Computed values

formula & system & theory & remark & result \\
\hline
Si(100)-(2×1), with one F on each dimer atom & etch step (*Ge)(*Si)(*SiF)SiF + HF(g) → (*Ge)(*SiF)SiF2 + *SiH (HF breaking the Si-Si back bond; Ge in place of one of the site's Si neighbours), 1.18 nm² cell & r²SCAN+rVV10 & this method missed its lab check on barriers & activation energy E$_a$ with respect to the adsorbed reactant state 1.55 eV; barrier height relative to the separated reactants 1.12 eV; backward activation energy E$_a$,b 1.96 eV \\
amorphous Si$_3$N$_4$ with surface densities of 4.3 NH$_2$ and 4.3 NH per nm² & reaction NH2* + BuSH → SBu* + NH3 (BuSH = butanethiol), surface cell area 1.16 nm² & rev-vdW-DF2//r²SCAN+rVV10 & r2SCAN+rVV10 missed its lab check on barriers; its edge-sharing tetrahedra may be unusually reactive; one patch of a glass that a learned potential made; the slab has a lower form & reaction barrier from the adsorbed state 0.96 eV; TS energy relative to separated reactants 0.25 eV \\
amorphous SiO$_2$ with a surface OH concentration of 4.1 × 10¹⁴ cm⁻² & etch step (*O)2SiF2 + HF(g) → (*O)SiF3 + *OH (HF breaking the Si-O back bond; once the site has reacted with 1 HF), Si site, starting bonds (Å): F 1.57, F 1.57, O 1.61, O 1.61, cell 1.45 nm² & HSE06-D3(BJ)//r²SCAN+rVV10 & r2SCAN+rVV10 missed its lab check on barriers; one patch of a glass that a learned potential made; one site of one small amorphous model; the surface is metastable, as it has a lower form & energy barrier from the adsorbed state 1.55 eV; TS energy relative to separated reactants 0.87 eV; activation barrier in the reverse direction 1.37 eV \\
otherwise H-covered 4H-SiC(0001) with bilayer steps & reaction PH3(g) → PH2* + H* (dissociative adsorption; PH2 goes to the Si atom and H to the C atom) at an atom of a step's edge and the lower terrace's nearest (bare C and bare Si), 2.62 nm² cell & r²SCAN+rVV10 & this method missed its lab check on barriers & energy barrier measured from the adsorbed state 0.11 eV; transition state energy with respect to the isolated reactants -1.33 eV; ΔE‡_rev 2.20 eV \\
amorphous Al2O3 with 7.2 OH per nm² & reaction [C2H5O]* + Mo(NtBu)2(NMe2)2 → NMe2* + [C2H5O]Mo(NtBu)2(NMe2) (Mo(NtBu)2(NMe2)2 = bis(tert-butylimido)bis(dimethylamido)molybdenum) at a full inhibitor layer of ethanol (bound by EtOH + OH* → C2H5O* + H2O; 5.4 per nm²), less one molecule per cell,, 1.11 nm² cell & r²SCAN+rVV10 & not checked against measurements; crowded by its periodic images; from a constrained structure, not a true saddle; one patch of a glass that a learned potential made; the constraint may raise the top; the slab has a lower form & reaction barrier from the adsorbed state 1.80 eV \\
clean Si(001)-(2×1) surface, ε$_{xx}$ = ε$_{yy}$ = −3.0% & reaction As (adatom) + Si (top layer) → As (top layer) + Si (adatom) (an adatom's exchange into the top layer), 2.22 nm² supercell & r²SCAN+rVV10 & not checked against measurements; a bare dimer is flat rather than buckled in some state & activation energy E$_a$ 1.13 eV; ΔE‡_rev 1.10 eV; ΔE‡_overall, largest rise from any state to a subsequent one 1.13 eV \\
a-Ta$_2$O$_5$ with an OH site density of 4.7 sites/nm² & reaction O-H* + Ru(EtCp)2 → O-Ru(EtCp)* + EtCpH (Ru(EtCp)2 = bis(ethylcyclopentadienyl)ruthenium), surface cell area 1.27 nm² & r²SCAN+rVV10 & this method missed its lab check on barriers; one patch of a glass that a learned potential made; the slab has a lower form & reaction barrier from the adsorbed state 1.54 eV; TS energy relative to separated reactants 0.13 eV \\
bare TiN(100) & reaction EtSH → SH* + C2H5* (EtSH = ethanethiol), 1.16 nm² cell & RPBE//r²SCAN+rVV10 & r2SCAN+rVV10 missed its lab check on barriers; a lower path may exist & reaction barrier from the adsorbed state 1.04 eV; TS energy relative to separated reactants 1.08 eV \\
(111) face of germanium capped with hydrogen atoms & reaction SiH4(g) + H* → SiH3* + H2(g) (exchange with a surface group; the molecule's Si atom gives one of its own H atoms to the leaving group, and takes the surface's) at a surface Ge atom, 1.25 nm² supercell & HSE06-D3(BJ)//r²SCAN+rVV10 & not checked against measurements & energy barrier measured from the adsorbed state 2.40 eV; transition state energy with respect to the isolated reactants 2.18 eV; reverse activation energy from the adsorbed products 2.64 eV; overall barrier height, largest energy difference between any state and a later, higher one, counting desorption 2.40 eV \\
uncovered monoclinic HfO$_2$ ($\bar{1}$11) & ligand transfer O* + SF4 → O-SF3* + F*, which hands F to a top Hf atom (originally bonded to 6 O), 1.31 nm² supercell & r²SCAN+rVV10 & not checked against measurements; a lower path may exist; no saddle was found & activation barrier from the start of the path 0.00 eV \\
clean GaSb (110) & reaction In (adatom) + Ga (top layer) → In (top layer) + Ga (adatom) (an adatom's exchange into the top layer), 1.58 nm² supercell & rev-vdW-DF2//r²SCAN+rVV10 & not checked against measurements & activation energy E$_a$ 0.82 eV; ΔE‡_rev 0.57 eV \\